Simulation summary

the reaction CH3CH(CH2)OH* → CH2CH(CH2)OH* + H* on Ir(111) was studied in optB88-vdW//rev-vdW-DF2 (remark: the same calculation in rev-vdW-DF2 missed its lab check), where its barrier height from the adsorbed reactant to the transition state equals 0.69 eV.

Within RPBE//rev-vdW-DF2, the elementary step AlClF* + * → AlCl* + F* on Al3Ti(110) with Al termination is found to have a barrier height from the adsorbed reactant to the transition state of 0.56 eV.

Within RPBE//rev-vdW-DF2, the dissociation AlH* → Al* + H* on Al/Sc-terminated Al3Sc(111) is found to have a barrier height from the adsorbed reactant to the transition state of 0.42 eV.

Within r²SCAN+rVV10//rev-vdW-DF2, SiH(ads) → H(ads) + Si(ads) on CoSi(100) (Co/Si termination) (remark: the same calculation in rev-vdW-DF2 missed its lab check; the slab's lower magnetic state isn't used; the top lies below the separated reactants or products) is found to have a barrier height from the adsorbed reactant to the transition state of -0.01 eV.

Within optB88-vdW//rev-vdW-DF2, the fragmentation of surface-bound Al(N(CH3)2)Cl into AlCl and N(CH3)2 adsorbates on the aluminum-terminated (100) facet of RuAl (remark: the same calculation in rev-vdW-DF2 missed its lab check) is found to have a barrier height from the adsorbed reactant to the transition state of 1.06 eV.

Within rev-vdW-DF2, the reaction Ru(PhEt)(chd)* → Ru(cyclo[C(CHCH3)CHCHCHCHCH])(chd)* + H* on Ru(0001) precovered with 1.3 PhEt per nm² (1.59 nm² cell, PhEt: ethylbenzene, chd: 1,3-cyclohexadiene) (remark: this method missed its lab check on clean surfaces' barriers) is found to have a barrier height from the adsorbed reactant to the transition state of 0.36 eV and an ETS(covered) − ETS(clean), both relative to the gas phase of 0.76 eV.

Within optB88-vdW//rev-vdW-DF2, the surface reaction SiI2OC(CH3)(CHC(CH3)(O))(ads) → acac(ads) + SiI2(ads) on NiSi2(111) with Si termination (acac: acetylacetonate) (remark: the same calculation in rev-vdW-DF2 missed its lab check; a reactant or product has no intact minimum; further bonds break past the saddle) is found to have a barrier height from the adsorbed reactant to the transition state of 1.42 eV.

Within r²SCAN+rVV10//rev-vdW-DF2, the reaction cyclo[CH2CHCHCHCHCH]* → C6H6* + H* on Si-terminated TiSi(210) (axes b < c < a) (remark: the same calculation in rev-vdW-DF2 missed its lab check) is found to have a barrier height from the adsorbed reactant to the transition state of 0.50 eV.

Within optB88-vdW//rev-vdW-DF2, the reaction C2* → 2 C* on Mo(110) precovered with 10.7 O per nm² (periodic surface cell of 1.12 square nanometres) (remark: the same calculation in rev-vdW-DF2 missed its lab check on clean surfaces' barriers; the layer rearranges into a higher form than its reference, and a lower one may exist; the layer has a lower arrangement that the search missed) is found to have a barrier height from the adsorbed reactant to the transition state of 0.81 eV.

the reaction acac* → CH3CCHC(CH3)O* + O* on Al/Ni-terminated NiAl(110) (acac: acetylacetonate) was studied in RPBE//rev-vdW-DF2, where its barrier height from the adsorbed reactant to the transition state equals 1.25 eV.

the reaction CCHCHC* → 2 CHC* on Si-terminated NbSi2(10-12) was studied in RPBE//rev-vdW-DF2, where its barrier height from the adsorbed reactant to the transition state equals 1.63 eV.

Within rev-vdW-DF2, the acac-release step BH2OC(CH3)(CHC(CH3)(O))* ⟶ acac* + BH2* at the Co(0001) surface (acac: acetylacetonate) (remark: this method missed its lab check) is found to have a barrier height from the adsorbed reactant to the transition state of 0.86 eV and an apparent activation barrier, referenced to the gas-phase reactant of -0.79 eV.

the reaction Al(N(CH3)2)3* → Al(N(CH3)2)2* + N(CH3)2* on Al/Rh-terminated RhAl(110) precovered with 12.4 F per nm² (periodic surface cell of 1.77 square nanometres) was studied in optB88-vdW//rev-vdW-DF2 (remark: the same calculation in rev-vdW-DF2 missed its lab check on clean surfaces' barriers; the surface itself rearranges; the layer rearranges into a higher form than its reference, and a lower one may exist; an adsorbed state may be short-lived; the layer has a lower arrangement that the search missed; the layer rearranges into a lower form than its reference; may include a further rebuilding of the surface), where its barrier height from the adsorbed reactant to the transition state equals 0.35 eV.

the elementary step PFO* + * → PO* + F* on Rh(211) was studied in optB88-vdW//rev-vdW-DF2 (remark: the same calculation in rev-vdW-DF2 missed its lab check), where its barrier height from the adsorbed reactant to the transition state equals 0.73 eV.

the reaction SiClI2* → SiClI* + I* on Si-terminated tetragonal WSi2(112) was studied in RPBE//rev-vdW-DF2, where its barrier height from the adsorbed reactant to the transition state equals 0.29 eV.

Within optB88-vdW//rev-vdW-DF2, the reaction Ti(CH3CH(CH3)O)3(NH3)* → Ti(CH3CH(CH3)O)3* + NH3* on N/Ti-terminated TiN(100) (remark: the same calculation in rev-vdW-DF2 missed its lab check; the saddle is mainly another motion than the bond's breaking) is found to have a barrier height from the adsorbed reactant to the transition state of 0.28 eV.

Within RPBE//rev-vdW-DF2, the reaction Si3H8* → SiH3SiHSiH3* + H* on Si-terminated CoSi2(111) precovered with 6.3 CH2CHCH2 per nm² (periodic surface cell of 1.12 square nanometres) (remark: the surface itself rearranges; the search may have missed a lower arrangement of the layer; the barrier may be too low, as DFT didn't follow the whole path; the reactant is unbound in this method, so this means little) is found to have a barrier height from the adsorbed reactant to the transition state of 2.84 eV.

Within rev-vdW-DF2, CoH(PF3)2(ads) → Co(PF3)2(ads) + H(ads) on CoAl(110) with mixed Al/Co termination (remark: this method missed its lab check; the saddle has no imaginary mode on a rigid slab) is found to have a barrier height from the adsorbed reactant to the transition state of 0.21 eV.

Within optB88-vdW//rev-vdW-DF2, the elementary step NH2* + * → NH* + H* on Ni(111) (remark: the same calculation in rev-vdW-DF2 missed its lab check) is found to have a barrier height from the adsorbed reactant to the transition state of 0.82 eV.

Within rev-vdW-DF2, the reaction SiH3SiH2* → SiH3* + SiH2* on Si-terminated IrSi(011) (axes b < a < c) (remark: this method missed its lab check; an adsorbate has partly split; further bonds break past the saddle) is found to have a barrier height from the adsorbed reactant to the transition state of 0.67 eV.

the reaction CH2CC* → CH2* + C2* on N-terminated ε-TaN(10-11) was studied in optB88-vdW//rev-vdW-DF2 (remark: the same calculation in rev-vdW-DF2 missed its lab check), where its barrier height from the adsorbed reactant to the transition state equals 1.40 eV.

the reaction SiO* → O* + Si* on Si-terminated MnP-type RhSi(011) (axes b < a < c) was studied in rev-vdW-DF2 (remark: this method missed its lab check), where its barrier height from the adsorbed reactant to the transition state equals 1.27 eV and its apparent activation barrier, referenced to the gas-phase reactant equals -1.72 eV.

Within optB88-vdW//rev-vdW-DF2, CH2NH(ads) → CH2N(ads) + H(ads) on HfN(100) with mixed Hf/N termination (remark: the same calculation in rev-vdW-DF2 missed its lab check; the program warned about an electronic state) is found to have a barrier height from the adsorbed reactant to the transition state of 1.54 eV and an apparent activation barrier, referenced to the gas-phase reactant of -0.60 eV.

the elementary step CH3O* + * → CH3* + O* on Mo3Si(110) with Si termination was studied in optB88-vdW//rev-vdW-DF2 (remark: the same calculation in rev-vdW-DF2 missed its lab check), where its barrier height from the adsorbed reactant to the transition state equals 1.59 eV.